DFT results

1. baddeleyite-type HfO₂, Nb–Ba complex (Nb_Hf–Ba_Hf): HSE06 hybrid DFT (remark: the host may rearrange around Ba_Hf–Nb_Hf(+2); a lower state of Ba_Hf–Nb_Hf(+2) may be missing; the host may rearrange around Ba_Hf(+1); a lower state of Ba_Hf(+1) may be missing) binding energy (positive if they attract) (Ba_Hf(+1) + Nb_Hf(+1) → Ba_Hf–Nb_Hf(+2)) 0.19 eV
2. alpha-GaN, C–C complex (C_N–C_Ga): HSE06 hybrid DFT (remark: the host may rearrange around C_Ga–C_N(+3)) binding energy (positive if they attract) (C_Ga(+2) + C_N(+1) → C_Ga–C_N(+3)) 2.39 eV